MoOF4* dissociation to MoOF3* + F* at the (111) surface of molybdenum; optB88-vdW//rev-vdW-DF2 (remark: this method puts whole depositions too far uphill); reaction energy (each species adsorbed separately): -1.12 eV
am-InGaZnO4, Ga atom (neighbours O at 1.82, 1.84, 1.86 and 1.87 Å; nearest metal Zn at 2.98 Å; 1.94 Å from the defect) at an O vacancy (charge +2; the missing O was bonded to 1 In and 2 Ga; nearest metals Ga at 1.9 Å, Ga at 2.2 Å, In at 2.3 Å, Zn at 2.8 Å and Zn at 2.9 Å); LAK ΔSCF on r2SCAN geometries (remark: not checked against measurements; a learned potential made the glass; without the cell's charged background, about 0.2 eV higher per unit of positive charge); core-level Ga 2p binding-energy shift (relative to its element's mean in the defect-free film): 0.15 eV
non-crystalline SiOₓ of composition x = 1.5 (Si44O66 cell), reaction Si-Si + HF → Si-F + H-Si of one molecule with one Si-Si bond, attack at Si bearing 2 O and 2 Si, leaving Si bearing 2 O and 2 Si at 101°, 105° and 125° to the reacting bond, one 2.42 Å bond chosen for low transition-state energy; transition-state theory on r2SCAN+rVV10 (remark: not checked against measurements; the glass is a bond-switching model; other bonds change too; no tunnelling or back reaction); log10 of the prefactor in s⁻¹ (including the zero-point term, 900 °C): 12.6
reaction intermediate for Si–N bond cleavage by HF2⁻ in the SiCN cluster model Si(CH3)3-NHSiH3 in aqueous solution, 3 further explicit waters, etchant at 1 mol/L, associative path; at this point: adduct; B3LYP-D4/C-PCM; Si-N distance (bond to the leaving group): 2.223 Å; Si-F distance (new bond): 1.805 Å; angle between the new bond and the bond to the leaving group: 176 degrees
BH3 on bare CoSi2(111) terminated by a Si-Co-Si trilayer, adsorbed as the whole molecule, 0.91 per square nanometre; RPBE (remark: not checked against measurements); adsorption energy (against half a free B2H6 molecule): -0.13 eV
the reaction CCCH2CHO* → CH2CHO* + C2* on W(110); harmonic transition-state theory on optB88-vdW//rev-vdW-DF2 (remark: the same calculation in rev-vdW-DF2 missed its lab check on barriers); log10 of the forward rate constant in s⁻¹ (200 °C): 6.4; log10 of the forward rate constant in s⁻¹ (300 °C): 7.6; log10 of the forward rate constant in s⁻¹ (400 °C): 8.4; log10 of the backward rate constant in s⁻¹ (300 °C, per site at unit coverages): 3.5
Be-for-W substitution in amorphous W2N, unweighted average over sites; RPBE on r2SCAN geometries (remark: not checked against measurements; a learned potential made the glass); substitution energy (against bulk Be and bulk W): -0.12 eV
amorphous 4:2:3 indium-gallium-zinc oxide, Zn atom (bonded to 5 O at 1.97 to 2.50 Å), quenched structure 6, no defects; r2SCAN with semicore states (remark: such values missed their lab check; a learned potential made the glass); quadrupole coupling C_Q of ⁶⁷Zn: 32.9 MHz